First-principles data

Task: estimate the PBE+D3(BJ) result for a 2D slab of rhombohedral MoSeTe (space group R3m, no. 160) (2-layer).
Answer: cleavage energy E$_{cl}$ 0.6 J/m^2

Q: What does PBE+D3(BJ) give for a sheet of TaSe2 (space group P63/mmc) (4 layers)?
A: The cleavage energy E$_{cl}$ is 0.6 J/m^2.

Q: What does rev-vdW-DF2 give for a 2D slab of monoclinic ReMoS$_{4}$ (space group Pm, no. 6) (2-layer)?
A: The cleavage energy E$_{cl}$ is 0.4 J/m^2.

Task: estimate the MACE-MPA-0+D3(BJ) (machine-learned potential) result for a 2D slab of monoclinic MoWSe$_{3}$Te (space group P2/m, no. 10) (2-layer).
Answer: cleavage energy E$_{cl}$ 0.6 J/m^2

Task: estimate the PBE+D3(BJ) result for a 2D slab of triclinic Mo$_{3}$Se$_{2}$S$_{4}$ (space group P1, no. 1) (2-layer).
Answer: cleavage energy E$_{cl}$ 0.5 J/m^2

Task: estimate the PBE+D3(BJ) result for a 2D slab of trigonal ordered InSe$_{0.5}$S$_{0.5}$ (space group P3m1, no. 156) (1 layer thick).
Answer: cleavage energy E$_{cl}$ 0.3 J/m^2

Task: estimate the SevenNet-l3i5+D3(BJ) (machine-learned potential) result for a 2D slab of orthorhombic Sn$_{5}$MgO$_{6}$ (space group Pmm2, no. 25) (1 layer thick) (remark: doubtful: it relaxed to a cell whose proportions differ from the given one's by over 8%).
Answer: cleavage energy E$_{cl}$ 0.4 J/m^2

Q: What does rVV10 give for a 2D slab of rhombohedral MoSe$_{2}$ (1 layer thick)?
A: The cleavage energy E$_{cl}$ is 0.5 J/m^2.

Task: estimate the PET-OMat-S+D3(BJ) (machine-learned potential) result for a 2D slab of trigonal HfSSe (space group P$\bar{3}$m1, no. 164) (1 layer thick).
Answer: cleavage energy E$_{cl}$ 0.4 J/m^2

Q: What does PET-OMAD-S+D3(BJ) (machine-learned potential) give for a sheet of Ga2SeS (space group P-3m1) (2 layers)?
A: The cleavage energy E$_{cl}$ is 0.4 J/m^2.

Q: What does rev-vdW-DF2 give for a 2D slab of monoclinic NbHfS$_{4}$ (space group P2/m, no. 10) (4-layer)?
A: The cleavage energy E$_{cl}$ is 0.5 J/m^2.

Task: estimate the PBE+D3(BJ) result for a 2D slab of 1T-TiSe$_{2}$ (5-layer).
Answer: cleavage energy E$_{cl}$ 0.6 J/m^2